Measurements on Ni2Ge (Pnma) find a formation enthalpy of -26.3 kcal/mol (298 K). Within revPBE, Ni₂Ge (P6₃/mmc) (remark: doubtful: it includes the strain energy of another functional's geometry) is found to have an enthalpy of formation of -0.2 eV/atom.

Within LDA, Tl₈WSSe₆ (P3m1) (remark: doubtful: it includes the strain energy of another functional's geometry) is found to have an enthalpy of formation of 0.1 eV/atom.

Ge4S7Se (R3m) was studied in GGA-PBE, where its enthalpy of formation equals -0.2 eV/atom.

LuCr4Al8 (I4/mmm) was studied in GGA-PBE, where its enthalpy of formation equals -0.2 eV/atom.

Within GGA-PBEsol, RhZr (Pm-3m) is found to have an enthalpy of formation of -0.8 eV/atom.

Within r²SCAN, CsLiH₄SO₅ (Cm) (remark: doubtful: it includes the strain energy of another functional's geometry) is found to have an enthalpy of formation of -1.5 eV/atom.

Within GGA-PBEsol, MnFePtNi (Pmmm) is found to have an enthalpy of formation of -0.2 eV/atom.

Within PET-OMat-S (machine-learned potential), Co₂Ni₃Si₁₀ (I4/mmm) is found to have an enthalpy of formation of -0.4 eV/atom.

TaAlCSi (R3m) was studied in GGA-PBE, where its enthalpy of formation equals -0.2 eV/atom.

Within GGA-PBEsol, TiTaGe₂Si₂ (C2) is found to have an enthalpy of formation of -0.5 eV/atom.

In the lab, BaSeO4 (Pnma) shows a formation enthalpy of -1146.4 kJ/mol (single crystal, 298.15 K). Within GGA-PBEsol, BaSeO₄ (F4̄3m) is found to have an enthalpy of formation of -1.6 eV/atom.

ordered Ta₀.₅Nb₀.₅As (Imm2) was studied in GGA-PBEsol, where its enthalpy of formation equals -0.7 eV/atom.

Within r2SCAN+rVV10, NbSTe (P-6m2) is found to have an enthalpy of formation of -0.8 eV/atom.

Within PET-OMat-S (machine-learned potential), FeCo₃PtNi₃ (P4mm) is found to have an enthalpy of formation of 0.0 eV/atom.

TlPbBr₃ (Pm3̄m) was studied in LDA (remark: doubtful: it includes the strain energy of another functional's geometry), where its enthalpy of formation equals -0.9 eV/atom.

PbMoO₅ (Amm2) was studied in r²SCAN (remark: doubtful: it includes the strain energy of another functional's geometry), where its enthalpy of formation equals -1.4 eV/atom.

Within r²SCAN, WNbSi4 (I41/amd) is found to have an enthalpy of formation of -0.4 eV/atom.

SnReSe₂Te₂ (Pm) was studied in AM05 (remark: doubtful: it includes the strain energy of another functional's geometry), where its enthalpy of formation equals 0.0 eV/atom.

Within LAK, ordered SnS₀.₅Se₀.₅Te (P3m1) (remark: doubtful: it includes the strain energy of another functional's geometry) is found to have an enthalpy of formation of 0.1 eV/atom.

Within GGA-PBE, Ti₂NiSn (Ama2) is found to have an enthalpy of formation of -0.3 eV/atom.

Within r²SCAN, WGeSi2O8 (P3) is found to have an enthalpy of formation of -2.1 eV/atom.

Within PET-MAD-S 1.6 (machine-learned potential), TiPtSSe₃ (P3m1) (remark: doubtful: it includes the strain energy of another functional's geometry) is found to have an enthalpy of formation of -0.9 eV/atom.

Within r2SCAN+rVV10, Mo₃ReTe₈ (Pmm2) is found to have an enthalpy of formation of -0.2 eV/atom.

Within MS2, GeSiCSn (P3m1) (remark: doubtful: it includes the strain energy of another functional's geometry) is found to have an enthalpy of formation of 0.4 eV/atom.

Within GGA-PBE, Sm2Fe15In2 (R-3m) is found to have an enthalpy of formation of 0.1 eV/atom.

Within GGA-PBE, Ta₂Zr₃C₅ (P6̄m2) (remark: doubtful: it includes the strain energy of another functional's geometry) is found to have an enthalpy of formation of -0.2 eV/atom.

Within GGA-PBEsol, ScMo₂Cr (P2/m) is found to have an enthalpy of formation of 0.2 eV/atom.

Within SevenNet-l3i5 (machine-learned potential), HfSnO4 (P21/m) (P21/m order with 60% unlike pairs) is found to have an enthalpy of formation of -2.5 eV/atom.

Within GGA-PBE, CoNiSi₄ (P4/mmm) is found to have an enthalpy of formation of -0.4 eV/atom.

Within r²SCAN, Sn₅Cd₃O₈ (P4mm) (remark: doubtful: it includes the strain energy of another functional's geometry) is found to have an enthalpy of formation of -1.2 eV/atom.

Within LDA, ordered Cd₀.₅Zn₀.₅O (Pmc2₁) (P1 chemical order, 67% hetero-pairs) (remark: doubtful: it includes the strain energy of another functional's geometry) is found to have an enthalpy of formation of -1.4 eV/atom.

LaNi₄Sn₂ (I4/mcm) was studied in GGA-PBE, where its enthalpy of formation equals -0.4 eV/atom.